First-principles data

- (101)-oriented alpha-cristobalite SiO<sub>2</sub> with 4.9 Q3 Si-OH surface sites per nm², band of the bend of OH bonded to Si (mixed with the Si-O stretch of OH bonded to Si; one mode per cell) at the reacting site after the step O-HfCl3* + H2S → O-HfCl2(SH)* + HCl (earlier: HfCl4 binds at O-H and loses Cl as HCl), 1.6 nm² cell: rev-vdW-DF2 (remark: not checked against measurements; the product may have lower forms) infrared intensity (per cell, field normal to the surface) 9.9 km/mol
- β-Si3N4(0001) with 6.0 NH2 and 6.0 NH per nm², band of the C-C stretch of CH bonded to two C and Hf (the lower in wavenumber of 2 such; one mode per cell) at the reacting site after the step N-H* + HfCp(NMe2)3 → N-Hf(C5H5)(NMe2)2* + HNMe2, 1.5 nm² cell: PBEsol (remark: not checked against measurements; the product may have lower forms; rough, from few k-points) infrared intensity (per cell, summed over both in-plane directions) 0.0 km/mol
- H/Si(001)-(2×1), band of the bend of SnH bonded to three Si (2 modes per cell) at the reacting site before the step H* + H* → H2(g) (at neighbouring atoms of two dimers in one row (Si-H and Sn-H)), 2.4 nm² cell: r2SCAN+rVV10 (remark: not checked against measurements) infrared intensity (per cell, field normal to the surface) 0.6 km/mol
- clean Ge(100)-p(2×2) with buckled dimers, band of the antisymmetric C-H stretch of CH2 bonded to C and N (the lower in wavenumber of 2 such; one mode per cell) at the reacting site after the step Hf(NEtMe)4 → Hf(NEtMe)3* + NEtMe*, 1.3 nm² cell: rev-vdW-DF2 (remark: not checked against measurements; the product may have lower forms) infrared intensity (per cell, field normal to the surface) 33 km/mol
- bare Ir(111), band of the C-H stretch of CH bonded to two C and Pt (2 modes per cell) at the reacting site after the step Pt(MeCp)Me3 → Pt(MeCp)Me2* + Me*, 1.0 nm² cell: rev-vdW-DF2 (remark: not checked against measurements; other bonds also changed, which the equation doesn't show; the product may have lower forms) infrared intensity (per cell, field normal to the surface) 1.6 km/mol
- amorphous InGaZnO4 with 6.9 OH per nm², band of the Zn-O stretch of OH bonded to two Zn (one mode per cell) at the reacting site after the step O-AlCl2* + H2O → O-AlCl(OH)* + HCl (earlier: AlCl3 monomer binds at O-H and loses Cl as HCl), 1.2 nm² cell: PBEsol (remark: not checked against measurements; one small patch, and a learned potential made the glass; the product may have lower forms; less sure, as it couples to atoms that were held) infrared intensity (per cell, field normal to the surface) 2.8 km/mol
- amorphous HfO<sub>2</sub> surface carrying 6.7 × 10¹⁴ OH/cm², band of the O-H stretch of OH bonded to two Hf (one mode per cell) at the reacting site after the step O-H* + MoO2Cl2 → O-MoO2Cl* + HCl, 1.2 nm² cell: PBEsol (remark: not checked against measurements; one small patch, and a learned potential made the glass; the product may have lower forms) infrared intensity (per cell, field normal to the surface) 24 km/mol
- bare (111)-oriented Rh, band of the symmetric Rh-C stretch of CH3 bonded to two Rh (one mode per cell) at the reacting site after the step OMe* → O* + CH3* (earlier: OMe is adsorbed alone), 1.0 nm² cell: r2SCAN+rVV10 (remark: not checked against measurements; the product may have lower forms) infrared intensity (per cell, field normal to the surface) 0.2 km/mol
- bare (110)-oriented Mo, band of the W-C stretch of C bonded to three Mo, O and W (one mode per cell) at the reacting site after the step W(CO)6 → W(CO)5* + CO*, 1.1 nm² cell: PBEsol (remark: not checked against measurements; the product may have lower forms) infrared intensity (per cell, field normal to the surface) 0.1 km/mol
- amorphous Al2O3 with 7.2 F per nm², band of the antisymmetric Al-F stretch of F bonded to two Al (one mode per cell), 1.1 nm² cell: PBEsol (remark: not checked against measurements; one small patch, and a learned potential made the glass; less sure, as it couples to atoms that were held) infrared intensity (per cell, field normal to the surface) 1.6 km/mol
- bare Ru(0001), band of the torsion of CH3 bonded to N (mixed with the skeletal bend at N bonded to two C, Hf and Ru; rock of CH3 bonded to N; the higher in wavenumber of 2 such; one mode per cell) at the reacting site after the step Hf(NMe2)4 → Hf(NMe2)3* + NMe2*, 1.0 nm² cell: r2SCAN+rVV10 (remark: not checked against measurements; the product may have lower forms) infrared intensity (per cell, field normal to the surface) 0.8 km/mol